At the r2SCAN-D4//ωB97X-D3(BJ) level, GaCl2(OH) → GaCl(OH) + Cl (gas phase) (remark: not checked against measurements) shows a bond dissociation energy at 0 K of 4.13 eV.
According to ωB97M-V//ωB97X-D3(BJ), the gas-phase dissociation Si2Me6 → SiMe3 + SiMe3 (remark: not checked against measurements) has a bond dissociation energy at 0 K of 3.49 eV.
At the PBE0-D3(BJ)//ωB97X-D3(BJ) level, GeHBr → GeBr + H (gas phase) (remark: not checked against measurements) shows a bond dissociation energy at 0 K of 2.66 eV.
According to ωB97M-V//ωB97X-D3(BJ), SnCl3Br → SnCl2Br + Cl (gas phase) (remark: not checked against measurements) has a bond dissociation energy at 0 K of 3.53 eV.
At the ωB97M-V//ωB97X-D3(BJ) level, the gas-phase dissociation Ir(Me-amd)(C2H4)2 → Ir(Me-amd)(C2H4) + C2H4 (Me-amd: N,N'-dimethylacetamidinato) (remark: not checked against measurements) shows a bond dissociation energy at 0 K of 2.05 eV.
According to PBE0-D3(BJ)//ωB97X-D3(BJ), MoO2Cl(OH) → MoOCl(OH) + O (gas phase) (remark: not checked against measurements) has a bond dissociation energy at 0 K of 6.08 eV.
At the CCSD(T)//ωB97X-D3(BJ) level, ReO3H → ReO2H + O (gas phase) (remark: not checked against measurements; some of this molecule's thresholds have a large triples correction; a ground state's spin is unsure) shows a bond dissociation energy at 0 K of 6.72 eV.
According to r2SCAN-D4//ωB97X-D3(BJ), the gas-phase dissociation AcOEt → CH3C(O)OCH2 + CH3 (parent molecule: ethyl acetate) (remark: not checked against measurements; a structure keeps a stray imaginary mode) has a bond dissociation energy at 0 K of 3.42 eV.
At the B2GP-PLYP-D3(BJ)//ωB97X-D3(BJ) level, the gas-phase dissociation W(iPr)Cl5 → WCl5 + iPr (remark: not checked against measurements) shows a bond dissociation energy at 0 K of 1.03 eV.
At the CCSD(T)//ωB97X-D3(BJ) level, the reaction CHF2CF2CH2F(g) → CHF2CF2(g) + CH2F(g) (parent molecule: 1,1,2,2,3-pentafluoropropane) (remark: not checked against measurements) shows a bond dissociation energy at 0 K of 4.08 eV.
At the r2SCAN-D4//ωB97X-D3(BJ) level, AlCl2(AsH3) → AlCl(AsH3) + Cl (gas phase) (remark: not checked against measurements) shows a bond dissociation energy at 0 K of 3.68 eV.
According to r2SCAN-D4//ωB97X-D3(BJ), the gas-phase dissociation BCl2(NEt2) → BCl(NEt2) + Cl (remark: not checked against measurements) has a bond dissociation energy at 0 K of 5.02 eV.
At the PBE0-D3(BJ)//ωB97X-D3(BJ) level, the gas-phase dissociation GaMe2(Me-amd) → GaMe(Me-amd) + CH3 (Me-amd: N,N'-dimethylacetamidinato) (remark: not checked against measurements) shows a bond dissociation energy at 0 K of 3.21 eV.
At the CCSD(T)//ωB97X-D3(BJ) level, the gas-phase dissociation Mo(OH)2 → Mo(OH) + OH (remark: not checked against measurements) shows a bond dissociation energy at 0 K of 4.33 eV.
At the r2SCAN-D4//ωB97X-D3(BJ) level, the gas-phase dissociation Ni(CO)2(NCMe) → Ni(CO)2 + MeCN (NCMe: acetonitrile) (remark: not checked against measurements) shows a bond dissociation energy at 0 K of 1.24 eV.
At the r2SCAN-D4//ωB97X-D3(BJ) level, the gas-phase dissociation PMe2(NEt2) → PMe2 + NEt2 (remark: not checked against measurements) shows a bond dissociation energy at 0 K of 2.56 eV.
At the B2GP-PLYP-D3(BJ)//ωB97X-D3(BJ) level, the gas-phase dissociation TMDSO → CH3SiH(O)CH3 + SiHMe2 (parent molecule: 1,1,3,3-tetramethyldisiloxane) (remark: not checked against measurements) shows a bond dissociation energy at 0 K of 5.79 eV.
According to ωB97M-V//ωB97X-D3(BJ), the gas-phase dissociation CoCl2(C2H4) → CoCl(C2H4) + Cl (remark: not checked against measurements) has a bond dissociation energy at 0 K of 3.02 eV.
At the B2GP-PLYP-D3(BJ)//ωB97X-D3(BJ) level, the gas-phase dissociation Ga(EtCp)Me → Ga(EtCp) + CH3 (remark: not checked against measurements) shows a bond dissociation energy at 0 K of 0.27 eV.
At the r2SCAN-D4//ωB97X-D3(BJ) level, the gas-phase dissociation HfCl4(OMe2) → HfCl3(OMe2) + Cl (remark: not checked against measurements) shows a bond dissociation energy at 0 K of 5.11 eV.
According to PBE0-D3(BJ)//ωB97X-D3(BJ), the gas-phase dissociation Fe(dmbd) → Fe + dmbd (dmbd: 2,3-dimethylbutadiene) (remark: not checked against measurements) has a bond dissociation energy at 0 K of 1.10 eV.
According to r2SCAN-D4//ωB97X-D3(BJ), the gas-phase dissociation RuF(NH2) → RuF + NH2 (remark: not checked against measurements) has a bond dissociation energy at 0 K of 3.47 eV.
At the B2GP-PLYP-D3(BJ)//ωB97X-D3(BJ) level, the gas-phase dissociation SnCpCl3 → SnCpCl2 + Cl (remark: not checked against measurements) shows a bond dissociation energy at 0 K of 3.59 eV.
At the B2GP-PLYP-D3(BJ)//ωB97X-D3(BJ) level, AsI2 → AsI + I (gas phase) (remark: not checked against measurements) shows a bond dissociation energy at 0 K of 1.98 eV.
According to r2SCAN-D4//ωB97X-D3(BJ), the gas-phase dissociation AsH(NMe2) → As(NMe2) + H (remark: not checked against measurements; a ground state's spin is unsure) has a bond dissociation energy at 0 K of 2.90 eV.
According to B2GP-PLYP-D3(BJ)//ωB97X-D3(BJ), the reaction Ni(C2H4)(CO)(g) → Ni(CO)(g) + C2H4(g) (remark: not checked against measurements) has a bond dissociation energy at 0 K of 1.80 eV.
At the ωB97M-V//ωB97X-D3(BJ) level, the gas-phase dissociation Sb(OMe) → Sb + OCH3 (remark: not checked against measurements) shows a bond dissociation energy at 0 K of 2.46 eV.
According to ωB97M-V//ωB97X-D3(BJ), the gas-phase dissociation Ni(MeCp)(OH) → Ni(OH) + MeCp (remark: not checked against measurements) has a bond dissociation energy at 0 K of 3.37 eV.
At the r2SCAN-D4//ωB97X-D3(BJ) level, the gas-phase dissociation GaMe(NHMe) → GaMe + NHMe (remark: not checked against measurements) shows a bond dissociation energy at 0 K of 1.85 eV.
At the ωB97M-V//ωB97X-D3(BJ) level, the gas-phase dissociation InMeBr → InMe + Br (remark: not checked against measurements) shows a bond dissociation energy at 0 K of 2.19 eV.
At the B2GP-PLYP-D3(BJ)//ωB97X-D3(BJ) level, the gas-phase dissociation Hf(MeCp)(NMe2)3 → Hf(NMe2)3 + MeCp (remark: not checked against measurements) shows a bond dissociation energy at 0 K of 4.48 eV.
According to PBE0-D3(BJ)//ωB97X-D3(BJ), the gas-phase dissociation disilazane → SiH3NHSiH2 + H (remark: not checked against measurements) has a bond dissociation energy at 0 K of 3.66 eV.